1. hexagonal GaN (#186), Li_Ga at an a-type edge threading dislocation, Burgers vector 1/3⟨11-20⟩, line along [0001], glide plane (1-100), core structure: 5/7 ring, one defect per 10.4 Å of line: r2SCAN shortest interatomic distance to Li at the core in charge state 0 1.86 Å, Loewdin partial charge of the lithium atom at the dislocation core, for overall defect charge 0 0.79 e, lowest-energy site to core center distance (q = 0) 1.4 Å, excess Voronoi volume, in the undecorated dislocation core, of the lowest-energy site for defect charge 0 12.8 %
2. hydroxylated α-Al$_2$O$_3$ (0001) facet with bridge-bonded OH at a surface concentration of 15.3/nm², surface O atom (bonded to 2 Al, and to Mg of the adsorbate; level with the adsorbate-free surface's top heavy atom; one of 2 alike) beside the adsorbed product of the step O-H* + O-Mg(C5H5)* → (O)2Mg* + CpH (earlier: MgCp2 binds at O-H and loses Cp as CpH), areal coverage of 0.73 per square nanometer: r²SCAN ΔSCF on r²SCAN+rVV10 geometries (remark: its lab check passed, but had no case like this; the product may have lower forms) O 1s core ionization energy (relative to the vacuum level of the surface with no adsorbate, calibrated using one experimental peak) 533.38 eV, O 1s core-level shift with respect to the substrate line -0.86 eV, initial-state part of BE(O 1s) − BE(substrate O 1s) -1.27 eV, final-state term of ΔE$_B$(O 1s) relative to the substrate peak 0.41 eV
3. amorphous indium zinc oxide with an atomic In:Zn ratio of 2:1, Zn atom (neighbours O at 1.95, 2.04, 2.05, 2.11 and 2.45 Å; H at 1.97 Å; nearest metal Zn at 2.72 Å; 1.97 Å from the defect) at interstitial H (charge -1; as H on metal; nearest metals Zn at 2.0 Å, In at 2.0 Å, Zn at 2.0 Å, Zn at 2.3 Å and Zn at 3.1 Å): r²SCAN ΔSCF (remark: not checked against measurements; a learned potential made the glass; it may ionize in a larger cell; usually not the lowest form at this charge; without the cell's charged background, about 0.2 eV higher per unit of positive charge) core-electron binding energy shift ΔCEBE of Zn 2p from the Zn mean in the defect-free film -0.24 eV
4. alpha-quartz SiO2 (P3221), B on Si's site next to interstitial Li, charge -1, spin 1/2, about C1 symmetry, nucleus: O with 2 Si at 1.59 to 1.66 Å, 1.66 Å from the atom with the most spin: HSE06 (remark: this charge is never the stable one) ¹⁷O HFC principal value A$_{ii}$ (lowest in magnitude) -21.8 MHz, intermediate-magnitude principal value of the ¹⁷O hyperfine tensor -22.0 MHz, ¹⁷O A-tensor eigenvalue of largest magnitude -31.5 MHz, core spin-polarisation contribution to A$_{iso}$(¹⁷O) 1.95 MHz
5. strained Si(001)-2x1:Cl (+3.0% in-plane, negative for compression), reaction C (second layer) + Si (top layer) → C (top layer) + Si (second layer) (direct exchange between the top two layers; the two bonded atoms swap places directly, with no adatom or vacancy to help), periodic surface cell, 2.51 nm²: RPBE//r²SCAN+rVV10 (remark: not checked against measurements) ΔE‡_rev, largest rise from a minimum to a saddle 1.50 eV
6. zinc-blende ZnSe (F-43m), Al on Zn's site next to a vacancy of Zn, charge -1, atom: Al with 4 Se at 2.35 to 2.43 Å, part of the defect: PBEsol ΔSCF on r²SCAN geometries (remark: such values missed their lab check, which had only other elements) Al 2p BE shift referenced to the aluminum-on-zinc defect with charge +1 -0.75 eV
7. the aqueous cleavage of the Si-O bond of Si(OH)2F-OH by H2F3⁻, 3 further explicit waters, etchant at 1 mol/L, associative path: LC-ωPBE-D3(BJ)/SMD//B3LYP-D4 (remark: this method missed its lab check) Gibbs free energy change from the separated reactants to the product complex at 25 °C -10.7 kJ mol⁻¹
8. H-terminated Si(110) (apart from the reaction site), band of the bend of SiH bonded to three Si (8 modes per cell) at the reacting site after the step SnCl4(g) → SnCl3* + Cl* (at two bonded surface atoms (bare Si and bare Si)), supercell cross-section 1.3 nm²: PBEsol (remark: not checked against measurements; the product may have lower forms) IR intensity per cell with the field normal to the surface 2.3 km/mol
9. cubic NiSi$_2$ (#225), fluorine atoms randomly occupying silicon lattice sites, defect-to-lattice-site ratio 2.9:100, corresponding to 4% of the silicon positions: PBEsol (remark: many defects may have changed form on relaxing; not fully relaxed) root-mean-square displacement of atoms from their ideal lattice positions 0.23 Å, maximum principal strain of any cell against the equal-volume ideal crystal, uncertainty up to 2 percentage points 0.9 %
10. trivalent Si (one dangling bond, neighbors Ge, O and Si) near the interface between SiO$_2$ and (001)-oriented Si$_{0.5}$Ge$_{0.5}$ epitaxially strained to Si, 0.7 Å into the Si0.5Ge0.5 from interface 2, total charge 0, reaction: Si-H + H′2 → Si-H′ + HH′: r²SCAN + harmonic transition-state theory (remark: one path at one site in one model; the products have a lower arrangement; only H's modes are counted; no tunnelling; the same calculation in HSE06 missed its lab check) ratio of reverse rate constants for H and D, k$_r$(H)/k$_r$(D), at 125 °C 2.4, ratio of reverse rate constants for H and D, k$_r$(H)/k$_r$(D), at 400 °C 2.1
11. S diffusion along the coincidence interface of Cu(111) with Al-terminated α-Al$_2$O$_3$(0001), 13:4 coincidence cell, rotation angle 13.9°, Al$_2$O$_3$ strained by -4.2% and -4.2%: r2SCAN (remark: this method missed its lab check; an idealized interface; metastable, as the host can rebuild around the defect; the cell's two interfaces act on each other across the thin layer) relative energy of the S interstitial or interstitialcy, referenced to the most stable S state there 0.76 eV
12. rearranged form of bare β-Ga2O3(010), then modified (O replaced by 2 F: 0.7 per nm²), recoil ejection of GaF from the surface, outward-normal kick to the whole GaF group incl. shared ligands, 3 Ga-O and 1 F-Ga bonds to the surface, Ga 0.53 Å below the highest atom, 1.37 nm² cell, 0 K: RPBE on r²SCAN geometries (remark: not checked against measurements) neutral GaF removal energy at frozen geometry 7.36 eV
13. six-coordinated surface site of GaF$_3$(01-12), reaction Ga(OCH3)* + F* + Si(CH3)3(OCH3)(g) → Ga(OCH3)2* + SiF(CH3)3(g) at a top Ga atom (originally bonded to 6 F), 2.01 nm^2 surface supercell: r²SCAN+rVV10 (remark: not checked against measurements; a state may be metastable) reaction energy for uptake of the ligand -0.58 eV
14. bare (001) surface of the monoclinic polymorph of ZrO$_2$, ordered monolayer of the alcohol C4H10O (R-OH → RO* + H*, R = butyl, H* on a surface anion): BEEF-vdW on rev-vdW-DF2 geometries (remark: not checked against measurements; the surface may rebuild to a lower form; a small difference, which magnifies errors) incremental reaction energy per added molecule (2.48 → 3.73 nm⁻², negative if exothermic) -1.2 eV
15. V_O in a-InGaZnO$_4$ (cooling rate 3 K/ps), mean over 4 sites with 2 In + 1 Ga + 1 Zn around the O site, Fermi level at the conduction band minimum, against ½O2: HSE06 (remark: a learned potential made the glass; not checked against measurements) E$_f$ (q = +2) 2.97 eV
16. reaction Al(CH3CH(CH2)CH3)3(g) + Ru(EtCp)2(g) → RuAl(s) + 3 CH3C(CH2)CH3(g) + 14/3 CH3CCH(g) + 7/6 H2(g): r²SCAN+rVV10//rev-vdW-DF2 (remark: this method missed its lab check, putting depositions too far uphill) electronic energy change of the reaction, ΔE 9.86 eV, reaction Gibbs energy at 200 °C with all gaseous species at partial pressures of 1 bar 3.43 eV, reaction Gibbs energy at 300 °C with all gaseous species at partial pressures of 1 bar 2.25 eV, reaction Gibbs energy at 400 °C with all gaseous species at partial pressures of 1 bar 1.08 eV
17. amorphous In-Ga oxide (In:Ga = 1:1), O atom (bonded to 1 In and 2 Ga; 3.78 Å from the defect) at interstitial H (charge -1; as H on metal; nearest metals In at 1.8 Å, In at 2.1 Å, Ga at 2.7 Å, In at 3.2 Å and Ga at 3.4 Å): r2SCAN (remark: not checked against measurements; a learned potential made the glass; usually not the lowest form at this charge; includes a lasting rearrangement of the glass; without the cell's charged background, about 0.2 eV higher per unit of positive charge; with the core hole its sign may differ) ΔE$_B$(O 1s, initial state) with respect to the pristine-film O average -0.21 eV, O 1s binding energy shift in the initial-state approximation, relative to the same atom without the defect 0.14 eV
18. SiMe3(NMe2) adsorbed on bare diamond(100), with symmetric dimers (2×1), coverage 0.99 per nm², intact: r²SCAN+rVV10 (remark: a lower magnetic state wasn't used; at best metastable, as a reacted form is lower in r2SCAN+rVV10) substrate deformation energy E$_{def}$,sub 0.01 eV, adsorbate preparation energy 0.02 eV, adsorbate-surface interaction energy relative to the deformed fragments -0.65 eV, nonlocal vdW term of the adsorption energy -0.50 eV
19. zinc-blende-type GaN alloyed with Zn and Sn at cation fractions of 25% and 25%, respectively, zero pressure, one Ga$_{24}$Zn$_{12}$Sn$_{12}$N$_{48}$ SQS: r²SCAN+rVV10 (remark: not checked against measurements) unit-cell edge length a 4.623 Å
20. YAG (Al$_5$Y$_3$O$_{12}$), Pd-on-Y substitution, each chemical potential set to the energy per atom of the pure element: rev-vdW-DF2 with HSE06 band edges (remark: not checked against measurements) ΔH$_f$ (E$_F$ = E$_{VBM}$ + E$_g$/2) 10.16 eV, stable charge state q at midgap E$_F$ -1 e
21. GaN, layered hexagonal, buckling suppressed by constraint, cation-site dopants Sr (4.17%) and Zr (4.17%), zero pressure, one Ga$_{44}$Sr$_2$Zr$_2$N$_{48}$ SQS: HSE06 on r²SCAN+rVV10 geometries (remark: this method missed its lab check) calculated electronic band gap (counting any defect levels) 2.54 eV
22. Ru substituting for Ni at the coincidence interface of NiAl(110) with Ta-terminated WC-type TaN(0001), most stable site, one solute atom per 1.51 nm², matched at 13:20 surface cells, rotated by 16.1°, TaN strained by 1.5% and -0.6%: r2SCAN (remark: an idealized interface, with no sites tried inside the TaN) distance between the ruthenium solute and its closest aluminum neighbor 2.48 Å, distance between the ruthenium solute and its closest tantalum neighbor 2.65 Å, distance between the ruthenium solute and its closest nickel neighbor 2.85 Å, V$_{Vor}$(Ru solute) 13.8 Å3
23. clean TiN(100) surface, C atom (in C2H6N; bonded to 3 H and N; one of 2 alike) of the adsorbed product of the step Sn(NMe2)4 → Sn(NMe2)3* + NMe2*, areal coverage of 0.86 per square nanometer: PBEsol ΔSCF on r²SCAN+rVV10 geometries (remark: its lab check passed, but had no case like this; the product may have lower forms; the hole is probably overscreened in this small cell) C 1s binding energy (referenced to the Fermi level, calibrated to one measured line) 286.02 eV
24. conversion of adsorbed C$_2$H$_2$ and adsorbed oxygen into adsorbed CHC and adsorbed OH on Ir(100): rev-vdW-DF2 (remark: this method missed its lab check) E$_{act}$ vs. separately adsorbed reactants 1.32 eV